DFT results

formula; case; functional; result
the intermediate in the aqueous oxidation of the Si-H bond of Si(SiH3)3-H (a cluster model of silicon) by H2O2; "3 further explicit waters, etchant at 1 mol/L, multistep oxidation; at this point: adduct"; B3LYP-D4/C-PCM; "internuclear distance of the scissile Si–H bond to the leaving group 1.495 Å; Si–O distance to the incoming group 2.154 Å; new bond–leaving group bond angle 81 deg"
first transition state in the aqueous cleavage of the Si-H bond of SiH(SiH3)2-H (a cluster model of silicon) by HF with acetic acid; "3 further explicit waters, etchant at 1 mol/L, its parts already together, associative path; at this point: Si-F forms and 3 H transfers"; B3LYP-D4/C-PCM; "internuclear distance of the scissile Si–H bond to the leaving group 1.582 Å; magnitude of the imaginary vibrational frequency 313 1/cm; incipient Si–F bond length 1.942 Å; angle θ between the incipient bond and the bond to the leaving group (LG) 178 deg"
the second transition state in the aqueous cleavage of the Si-H bond of Si(AsH2)(SiH3)(OH)-H (a cluster model of silicon with arsenic) by F⁻; "3 further explicit waters, etchant at 1 mol/L, associative path; at this point: Si-H breaks"; B3LYP-D4/C-PCM; "internuclear distance of the scissile Si–H bond to the leaving group 3.028 Å; magnitude of the imaginary vibrational frequency 122 1/cm"
first transition state in the aqueous cleavage of the Si-H bond of Si(SiH3)3-H (a cluster model of silicon) by NH2O⁻; "3 further explicit waters, etchant at 1 mol/L, associative path; at this point: Si-O forms"; B3LYP-D4/C-PCM; "internuclear distance of the scissile Si–H bond to the leaving group 1.490 Å; magnitude of the imaginary vibrational frequency 74 1/cm; incipient Si–O bond length 2.357 Å; angle θ between the incipient bond and the bond to the leaving group (LG) 78 deg"
second transition state in the aqueous oxidation of the Si-H bond of Si(SiH3)(OH)2-H (a cluster model of silicon) by HO2⁻; "3 further explicit waters, etchant at 1 mol/L, multistep oxidation; at this point: H-O forms, Si-H breaks, O-O breaks and H transfer"; B3LYP-D4/C-PCM; "internuclear distance of the scissile Si–H bond to the leaving group 1.617 Å; magnitude of the imaginary vibrational frequency 626 1/cm"
gaseous SiHMeCl2; name: dichloro(methyl)silane; ωB97X-D3(BJ); "Si–H distance (center to ligand) 1.473 Å; interatomic distance d(Si-C) 1.847 Å; Si–Cl distance (center to ligand) 2.047 Å; angle subtended at Si by C and Cl 110 deg; angle subtended at Si by C and H 114 deg; angle between two Si–Cl bonds 108 deg"
the product complex of the gas-phase ligand exchange SiH2Cl2 + Al(C2H5)3 → SiHCl2CH2CH3 + AlH(C2H5)2; singlet; ωB97X-D3(BJ); "interatomic distance R(Si-H) for the bond cleaved during the reaction 2.81 Å; Mayer bond order of the Si–H bond broken in the reaction 0.06; interatomic distance R(Al-C) for the bond cleaved during the reaction 4.02 Å; Mayer bond order of the Al–C bond broken in the reaction 0.00; silicon–carbon distance for the bond that the reaction forms 1.85 Å; Si-C MBO (bond formed on reaction) 1.12"
intermediate in the aqueous cleavage of the Si-H bond of SiH(SiH3)2-H (a cluster model of silicon) by HF2⁻; "no further explicit waters, etchant at 1 mol/L, associative path; at this point: adduct"; B3LYP-D4/C-PCM; "internuclear distance of the scissile Si–H bond to the leaving group 1.677 Å; Si–F distance to the incoming group 1.762 Å; new bond–leaving group bond angle 179 deg"
third transition state in the aqueous oxidation of the Si-H bond of SiHF2-H by HO2⁻; "3 further explicit waters, etchant at 1 mol/L, multistep oxidation; at this point: Si-O forms and Si-O breaks"; B3LYP-D4/C-PCM; "internuclear distance of the scissile Si–H bond to the leaving group 1.459 Å; magnitude of the imaginary vibrational frequency 67 1/cm; incipient Si–O bond length 2.809 Å; angle θ between the incipient bond and the bond to the leaving group (LG) 70 deg"
first transition state in the aqueous cleavage of the Si-H bond of SiH(SiH3)2-H (a cluster model of silicon) by OH⁻; "1 further explicit water, etchant at 1 mol/L, associative path; at this point: Si-O forms"; B3LYP-D4/C-PCM; "internuclear distance of the scissile Si–H bond to the leaving group 1.517 Å; magnitude of the imaginary vibrational frequency 36 1/cm; incipient Si–O bond length 2.519 Å; angle θ between the incipient bond and the bond to the leaving group (LG) 178 deg"
transition state in the aqueous cleavage of the Si-H bond of SiH(GeH3)2-H (a cluster model of SiGe) by water; "3 further explicit waters, in pure water, direct path with no adduct; at this point: Si-O forms, Si-H breaks and 4 H transfers"; B3LYP-D4/C-PCM; "internuclear distance of the scissile Si–H bond to the leaving group 1.656 Å; magnitude of the imaginary vibrational frequency 345 1/cm; incipient Si–O bond length 1.817 Å; angle θ between the incipient bond and the bond to the leaving group (LG) 173 deg"
the intermediate in the aqueous oxidation of the Si-H bond of Si(SiH3)2(OH)-H (a cluster model of silicon) by HO2⁻; "3 further explicit waters, etchant at 1 mol/L, multistep oxidation; at this point: adduct"; B3LYP-D4/C-PCM; internuclear distance of the scissile Si–H bond to the leaving group 1.493 Å
the reactant complex of the gas-phase abstraction SiH2Cl2 + O → SiHCl2 + OH; triplet; ωB97X-D3(BJ); "interatomic distance R(Si-H) for the bond cleaved during the reaction 1.47 Å; Mayer bond order of the Si–H bond broken in the reaction 0.94; oxygen–hydrogen distance for the bond that the reaction forms 3.00 Å; O-H MBO (bond formed on reaction) 0.00"
gaseous SiH2(CO)⁺; doublet, cation of: carbonyldihydridosilicon; ωB97X-D3(BJ); "Si–H distance (center to ligand) 1.472 Å; interatomic distance d(Si-C) 1.943 Å; angle subtended at Si by C and H 102 deg; angle between two Si–H bonds 123 deg"
second transition state in the aqueous cleavage of the Si-H bond of Si(OSiH3)3-H (a cluster model of silicon's native oxide) by HF2⁻; "3 further explicit waters, etchant at 1 mol/L, associative path; at this point: Si-O breaks"; B3LYP-D4/C-PCM; "internuclear distance of the scissile Si–H bond to the leaving group 1.481 Å; magnitude of the imaginary vibrational frequency 65 1/cm"
gaseous SiH2BrI; name: bromoiodosilane; ωB97X-D3(BJ); "Si–H distance (center to ligand) 1.472 Å; interatomic distance d(Si-Br) 2.203 Å; interatomic distance d(Si-I) 2.407 Å; angle subtended at Si by Br and H 108 deg; angle subtended at Si by Br and I 110 deg; angle between two Si–H bonds 112 deg"
ligand-exchange pathway from SiBr4 + BH3 to SiHBr3 + BH2Br in the gas phase; -; ωB97X-D3(BJ); "d(Si–H) of the new bond in the first product 1.47 Å; BO_Mayer(Si–H) of the new bond in product 1 0.94; Hirshfeld charge q(Si) in the first product 0.28 e; length of the newly formed B–Br bond in the second product 1.89 Å; MBO(B–Br) for the new bond in the second product 1.34; net charge on B in the second product from Hirshfeld population analysis 0.15 e"
third transition state in the aqueous cleavage of the Si-H bond of Si(SiH3)(PH2)(OH)-H (a cluster model of silicon with phosphorus) by F⁻; "3 further explicit waters, etchant at 1 mol/L, associative path; at this point: 2 H transfers"; B3LYP-D4/C-PCM; "internuclear distance of the scissile Si–H bond to the leaving group 4.529 Å; magnitude of the imaginary vibrational frequency 1160 1/cm"
intermediate in the aqueous cleavage of the Si-H bond of Si(SiH3)(OH)2-H (a cluster model of silicon) by water; "3 further explicit waters, in pure water, associative path; at this point: adduct"; B3LYP-D4/C-PCM; internuclear distance of the scissile Si–H bond to the leaving group 1.561 Å
transition state for the oxidative addition reaction RhCl(PF3) + SiH4 → RhH(SiH3)Cl(PF3) in the gas phase; triplet path, step 2 of 2; ωB97X-D3(BJ); "interatomic distance R(Si-H) for the bond cleaved during the reaction 3.49 Å; Mayer bond order of the Si–H bond broken in the reaction 0.00; rhodium–silicon distance for the bond that the reaction forms 2.31 Å; Rh-Si MBO (bond formed on reaction) 1.00; rhodium–hydrogen distance for the bond that the reaction forms 1.67 Å; Rh-H MBO (bond formed on reaction) 0.85"
the first transition state in the aqueous cleavage of the Si-H bond of SiH(SiH3)2-H (a cluster model of silicon) by HF; "3 further explicit waters, etchant at 1 mol/L, associative path; at this point: Si-F forms and 2 H transfers"; B3LYP-D4/C-PCM; "internuclear distance of the scissile Si–H bond to the leaving group 1.490 Å; magnitude of the imaginary vibrational frequency 240 1/cm; incipient Si–F bond length 1.976 Å; angle θ between the incipient bond and the bond to the leaving group (LG) 85 deg"
first transition state in the aqueous cleavage of the Si-H bond of SiH(GeH3)F-H (a cluster model of SiGe) by water; "3 further explicit waters, in pure water, associative path; at this point: Si-O forms and 2 H transfers"; B3LYP-D4/C-PCM; "internuclear distance of the scissile Si–H bond to the leaving group 1.490 Å; magnitude of the imaginary vibrational frequency 340 1/cm; incipient Si–O bond length 1.884 Å; angle θ between the incipient bond and the bond to the leaving group (LG) 90 deg"
gaseous SiH(OMe)2⁻; singlet, anion of: hydridodimethoxosilicon; ωB97X-D3(BJ); "Si–H distance (center to ligand) 1.559 Å; center-to-ligand d_min(Si–O) 1.740 Å; longest center-to-ligand Si–O distance 1.753 Å; minimum H-Si-O angle 92 deg; max. bond angle H-Si-O 97 deg; angle between two Si–O bonds 101 deg"
first transition state in the aqueous cleavage of the Si-H bond of Si-H at a corner of a ten-atom cage cut from silicon and capped with H, as on a (111) face (a cluster model of silicon) by F⁻; "3 further explicit waters, etchant at 1 mol/L, associative path; at this point: Si-F forms"; B3LYP-D4/C-PCM; "internuclear distance of the scissile Si–H bond to the leaving group 1.490 Å; magnitude of the imaginary vibrational frequency 60 1/cm; incipient Si–F bond length 2.083 Å; angle θ between the incipient bond and the bond to the leaving group (LG) 82 deg"